DFT results

HSE06 run on interstitial O near the interface of amorphous HfO2 on amorphous SiO2, 5.0 Å into the amorphous SiO2 from interface 1, bonded to 1 O + 1 Si at charge 0, bonded to 2 Si at charge -2 (remark: one site in one model; a metastable level; this method missed its lab check; includes rebonding) finished: vertical defect level above the valence band edge of amorphous HfO₂, charge state -1 to 0 = 0.26 eV, E_rel (q: -1 → 0, after the vertical transition) = 3.27 eV, total mass-weighted displacement, 0/-1 = 5.7 amu^½ Å
HSE06 run on extra O atom at an interstitial site near the amorphous HfO₂/amorphous Al₂O₃ interface, 0.9 Å into the amorphous HfO2 from interface 1, bonded to 1 Hf + 1 O at charge +2, bonded to 2 Al + 1 Hf at charge -2 (remark: one site in one model; includes a wider rearrangement of the stack; not converged with the cell's size; this method missed its lab check; includes rebonding) finished: vertical defect level above the valence band edge of amorphous HfO₂, charge state +2 to +1 = 3.25 eV, E_rel (q: +2 → +1, after the vertical transition) = 2.23 eV, total mass-weighted displacement, +2/+1 = 12.3 amu^½ Å